1. Ta8Ru [I4/mmm]: MACE-MPA-0 (machine-learned potential) (remark: without LO-TO splitting) highest phonon wavenumber at q = 0 (without LO–TO splitting) 166 cm⁻¹
2. Hf3 Pt1 S4 Te4 [P2/m, #10]: rVV10 (remark: without LO-TO splitting) highest phonon wavenumber at q = 0 (without LO–TO splitting) 338 cm⁻¹
3. CsAsF4 (cesium tetrafluoroarsenate(III)) [C2, #5]: PET-MAD-S 1.6 (machine-learned potential) (remark: without LO-TO splitting) highest phonon wavenumber at q = 0 (without LO–TO splitting) 621 cm⁻¹
4. Cd1 Hg2 Se4 Sn1 [Pmn2_1, #31]: DFT-PBEsol (remark: without LO-TO splitting) highest phonon wavenumber at q = 0 (without LO–TO splitting) 180 cm⁻¹
5. Fe5 Pd4 Pt1 [P4/mmm, #123]: PET-OMat-S (machine-learned potential) (remark: without LO-TO splitting) highest phonon wavenumber at q = 0 (without LO–TO splitting) 243 cm⁻¹
6. Ag2 In1 Mg8 [Imm2, #44]: DFT-PBEsol (remark: without LO-TO splitting) highest phonon wavenumber at q = 0 (without LO–TO splitting) 284 cm⁻¹
7. TaW4Mo4 [I4/mmm]: DFT-PBEsol (remark: without LO-TO splitting) highest phonon wavenumber at q = 0 (without LO–TO splitting) 276 cm⁻¹
8. Ge2 Ti3 Zr1 [I4mm, #107]: DFT-PBEsol (remark: without LO-TO splitting) highest phonon wavenumber at q = 0 (without LO–TO splitting) 318 cm⁻¹
9. Al1 In1 S2 [C2/m, #12]: SevenNet-0 (machine-learned potential) (remark: without LO-TO splitting) highest phonon wavenumber at q = 0 (without LO–TO splitting) 453 cm⁻¹
10. Co3 Fe5 Ni1 Pt1 [P4mm, #99]: DFT-PBEsol (remark: without LO-TO splitting) highest phonon wavenumber at q = 0 (without LO–TO splitting) 279 cm⁻¹
11. Cu1 In1 Se3 Sr1 [P2_1/m, #11]: PET-MAD-S 1.6+D3(BJ) (machine-learned potential) (remark: without LO-TO splitting) highest phonon wavenumber at q = 0 (without LO–TO splitting) 200 cm⁻¹
12. RbIn4I5 [I4/m]: DFT-PBEsol (remark: without LO-TO splitting) highest phonon wavenumber at q = 0 (without LO–TO splitting) 112 cm⁻¹
13. Co4 Ga3 Ta1 [I4/mmm, #139]: DFT-PBEsol (remark: without LO-TO splitting) highest phonon wavenumber at q = 0 (without LO–TO splitting) 261 cm⁻¹
14. Al2 Co3 Mo1 [P4/mmm, #123]: EAM (force field) (remark: doubtful: it relaxed to a cell whose proportions differ from the given one's by over 8%; without LO-TO splitting) highest phonon wavenumber at q = 0 (without LO–TO splitting) 294 cm⁻¹
15. Ni2 Y3 Zn1 [P4/mmm, #123]: PET-OMat-S (machine-learned potential) (remark: without LO-TO splitting) highest phonon wavenumber at q = 0 (without LO–TO splitting) 174 cm⁻¹
16. Ca1 Ge1 Pt1 [P2_13, #198]: PET-OMat-S (machine-learned potential) (remark: without LO-TO splitting) highest phonon wavenumber at q = 0 (without LO–TO splitting) 253 cm⁻¹
17. wolframite-type gallium tantalate: DFT-PBEsol (remark: without LO-TO splitting) highest phonon wavenumber at q = 0 (without LO–TO splitting) 821 cm⁻¹
18. VIr8 [I4/mmm]: MACE-MPA-0 (machine-learned potential) (remark: without LO-TO splitting) highest phonon wavenumber at q = 0 (without LO–TO splitting) 211 cm⁻¹
19. Co4 Ni1 Pt1 [P6/mmm, #191]: PET-OMat-S (machine-learned potential) (remark: without LO-TO splitting) highest phonon wavenumber at q = 0 (without LO–TO splitting) 277 cm⁻¹
20. Ti2CSb [R-3m]: DFT-PBEsol (remark: without LO-TO splitting) highest phonon wavenumber at q = 0 (without LO–TO splitting) 629 cm⁻¹
21. Mo1 Ni8 [I4/mmm, #139]: MACE-MPA-0 (machine-learned potential) (remark: without LO-TO splitting) highest phonon wavenumber at q = 0 (without LO–TO splitting) 246 cm⁻¹
22. pyroxene SrCoGe2O6: DFT-PBEsol (remark: without LO-TO splitting) highest phonon wavenumber at q = 0 (without LO–TO splitting) 787 cm⁻¹
23. Nb6 Ti2 Zr1 [C2/m, #12]: PET-MAD-S 1.6 (machine-learned potential) (remark: without LO-TO splitting) highest phonon wavenumber at q = 0 (without LO–TO splitting) 207 cm⁻¹
24. O2 Pd1 Rb2 [Cmc2_1, #36]: DFT-PBEsol (remark: without LO-TO splitting) highest phonon wavenumber at q = 0 (without LO–TO splitting) 522 cm⁻¹
25. LaZnGe2 [Cmcm]: SevenNet-l3i5 (machine-learned potential) (remark: without LO-TO splitting) highest phonon wavenumber at q = 0 (without LO–TO splitting) 207 cm⁻¹
26. In1 S4 Se4 Ta4 [F-43m, #216]: PET-MAD-S 1.6 (machine-learned potential) (remark: without LO-TO splitting) highest phonon wavenumber at q = 0 (without LO–TO splitting) 363 cm⁻¹
27. S1 Sc6 Se5 [C2/m, #12]: DFT-PBEsol (remark: without LO-TO splitting) highest phonon wavenumber at q = 0 (without LO–TO splitting) 417 cm⁻¹
28. Ca1 Cu2 Ge1 [P6_3/mmc, #194]: PET-MAD-S 1.6 (machine-learned potential) (remark: without LO-TO splitting) highest phonon wavenumber at q = 0 (without LO–TO splitting) 247 cm⁻¹
29. O6 Ra1 Sb2 [P-31m, #162]: DFT-PBEsol (remark: without LO-TO splitting) highest phonon wavenumber at q = 0 (without LO–TO splitting) 632 cm⁻¹
30. Pt1 Si1 Zr1 [P6_3mc, #186]: PET-MAD-S 1.6 (machine-learned potential) (remark: without LO-TO splitting) highest phonon wavenumber at q = 0 (without LO–TO splitting) 331 cm⁻¹
31. V3CrAl2C2 [P3m1]: DFT-PBEsol (remark: without LO-TO splitting) highest phonon wavenumber at q = 0 (without LO–TO splitting) 727 cm⁻¹
32. Ca1 In2 La1 Rh4 [P-6m2, #187]: DFT-PBEsol (remark: without LO-TO splitting) highest phonon wavenumber at q = 0 (without LO–TO splitting) 215 cm⁻¹